Calculated properties

Ta5GaB2 (space group Fmmm), N substituting for B, 1 in 8 | rev-vdW-DF2 | density of states within about 0.4 eV of the Fermi energy 0.430 states/eV per atom
Ti2ZrMoSe8 (space group C2/m) | r2SCAN+rVV10 | density of states within about 0.4 eV of the Fermi energy 0.308 states/eV per atom | spin polarization near the Fermi level 50.54 % | maximum spin magnetic moment on a single atom 1.598 μB
Ru2RhCo2Al5 (space group P1), nickel replacing cobalt (14-fold site), 1 out of 6 | DFT-r2SCAN | density of states within about 0.4 eV of the Fermi energy 0.359 states/eV per atom
Sc7Hf2 (space group P-31m), yttrium replacing scandium (next to 2 Hf and 10 Sc), with 4.76% yttrium | r2SCAN+rVV10+SOC | density of states within about 0.4 eV of the Fermi energy 1.479 states/eV per atom
Ba2LaHfO6 (space group C2/m) | DFT-PBEsol | density of states within about 0.4 eV of the Fermi energy 0.833 states/eV per atom
VIr3 (space group Pm-3m), lithium replacing vanadium, 1 out of 8 | DFT-r2SCAN | density of states within about 0.4 eV of the Fermi energy 0.599 states/eV per atom
Pt2Al3 (space group P-3m1), indium replacing platinum, with 8.33% indium | vdW-DF2 | density of states within about 0.4 eV of the Fermi energy 0.187 states/eV per atom
Ta6VFe (space group I4/mmm), neutral vacancy on the iron sublattice, supercell size: 32 atoms | DFT-r2SCAN | density of states within about 0.4 eV of the Fermi energy 1.053 states/eV per atom
ScFeSi (space group P4/nmm) | DFT-HSE06 | density of states within about 0.4 eV of the Fermi energy 0.462 states/eV per atom
MgPt2Ni (space group P4/mmm) | DFT-PBEsol | density of states within about 0.4 eV of the Fermi energy 0.938 states/eV per atom | spin polarization near the Fermi level -13.51 % | maximum spin magnetic moment on a single atom 0.507 μB
Mg2Cu5Ga4 (space group Fmmm) | DFT-r2SCAN | density of states within about 0.4 eV of the Fermi energy 0.256 states/eV per atom
NbW2CN2 (space group Amm2) | DFT-PBEsol | density of states within about 0.4 eV of the Fermi energy 0.295 states/eV per atom
Zr2Ge (space group I4/mcm) | AM05 | density of states within about 0.4 eV of the Fermi energy 0.597 states/eV per atom
YCu2Zn3 (space group P6/mmm), gold replacing copper, 1 out of 12 | r2SCAN+SOC | density of states within about 0.4 eV of the Fermi energy 0.433 states/eV per atom
CaCu2Zn9 (space group P6/mmm), neutral vacancy on the zinc sublattice (8-fold site), supercell size: 36 atoms | DFT-HSE06 | density of states within about 0.4 eV of the Fermi energy 0.238 states/eV per atom
rutile-type RuO2, strontium replacing ruthenium, 1 out of 8 | BLYP | density of states within about 0.4 eV of the Fermi energy 0.606 states/eV per atom
TaVPd6 (space group P4/mmm), titanium replacing vanadium, 1 out of 4 | HSEsol | density of states within about 0.4 eV of the Fermi energy 0.303 states/eV per atom | net μ_spin per cell 7.804 μB | maximum spin magnetic moment on a single atom 2.365 μB
Li3Tl (space group Fm-3m), cadmium replacing thallium, 1 out of 8 | DFT-r2SCAN | density of states within about 0.4 eV of the Fermi energy 0.360 states/eV per atom
Ge2Si5C5Sn2 (space group R3m), neutral copper interstitial defect, supercell size: 42 atoms | DFT-PBEsol | density of states within about 0.4 eV of the Fermi energy 0.138 states/eV per atom
MgAgSe2O6 (space group C2/m), iodine replacing selenium, 1 out of 6 | r2SCAN+D3(BJ) | density of states within about 0.4 eV of the Fermi energy 0.216 states/eV per atom
FeSi (space group Pm-3m) | DFT-HSE06 | density of states within about 0.4 eV of the Fermi energy 0.064 states/eV per atom
CaPtZnAl2 (space group I4mm), neutral oxygen interstitial defect, supercell size: 25 atoms | DFT-HSE06 | density of states within about 0.4 eV of the Fermi energy 0.360 states/eV per atom
Sr2CaPt6PdB2 (space group C2/m), silver replacing platinum, 1 out of 18 | SOGGA | density of states within about 0.4 eV of the Fermi energy 0.258 states/eV per atom
SrZn5 (space group P6/mmm), indium replacing zinc (6-fold site), 1 out of 30 | DFT-r2SCAN | density of states within about 0.4 eV of the Fermi energy 0.348 states/eV per atom
Hf2Zr2S7Te (space group Pm) | HISS | density of states within about 0.4 eV of the Fermi energy 0.039 states/eV per atom
SrCa2LaIr (space group P2/m), Pt substituting for Ir, 1 in 6 | r2SCAN+rVV10 | density of states within about 0.4 eV of the Fermi energy 0.698 states/eV per atom
Ti3Nb3Si4 (space group Amm2) | DFT-PBEsol | density of states within about 0.4 eV of the Fermi energy 0.420 states/eV per atom
Y2PdGa (space group Fm-3m), hafnium replacing yttrium, 1 out of 16 | r2SCAN+SOC | density of states within about 0.4 eV of the Fermi energy 0.554 states/eV per atom
TaS2 (space group R-3m), O substituting for S, 3.12% O | TM (remark: doubtful: a reported test of magnetic order or of stability may not show what is said of it) | density of states within about 0.4 eV of the Fermi energy 0.350 states/eV per atom
MnFe3 (space group P63/mmc), ruthenium replacing iron, 1 out of 18 | DFT-r2SCAN (remark: doubtful: the cells may differ in a second way, such as a distortion that only some of them made, so their differences needn't come from the stated change) | density of states within about 0.4 eV of the Fermi energy 0.727 states/eV per atom | spin polarization near the Fermi level -49.72 %
Cu6InO8 (space group I4/mmm), sulfur replacing oxygen, 1 out of 16 | DFT-r2SCAN | density of states within about 0.4 eV of the Fermi energy 0.434 states/eV per atom
cubic Laves phase TaCo2 | SCAN | density of states within about 0.4 eV of the Fermi energy 0.946 states/eV per atom | spin polarization near the Fermi level 13.93 % | maximum spin magnetic moment on a single atom 1.400 μB